Calculated properties

- ordered In0.5Ga0.5N(11-20) (space group P3m1), film 5.0 angstroms in thickness: GGA-PBEsol E_vac − E_CBM 4.72 eV